At the PBEsol level, a (100) slab of Ni2Pt4Co3 (about 8 Å thick (on the ordered crystal's own axes), with Al for the outermost Pt) shows a WF of 4.3 eV.
At the MVS level, the (11-20) surface of Ba3Au [R-3m] (9.2 Å film) shows a WF of 2.3 eV.
At the rVV10 level, a two-dimensional crystal of TaSnTiS6 [Cm] (1 layer) (remark: doubtful) shows a WF of 5.8 eV.
At the r2SCAN level, an Al3AuRu2(110) slab [P4/mmm] (6.5 Å film) shows a WF of 4.8 eV.
At the PBEsol level, a (110) film of MgTiZn2 (about 9 Å thick, with Al for the outermost Mg) shows a WF of 4.6 eV.
At the r2SCAN level, a BiNi(100) slab [Cmcm] (7.4 Å film) shows a WF of 4.2 eV.
According to PBEsol, an AlInPt2Mg4(11-20) slab [P-6m2] (6.7 Å film) has a WF of 4.1 eV.
At the PBEsol level, an Al4Ag3(11-20) slab [R-3m] (4.4 Å film) (remark: doubtful: the cells may differ in a second way, such as a distortion that only some of them made, so their differences needn't come from the stated change) shows a WF of 4.3 eV.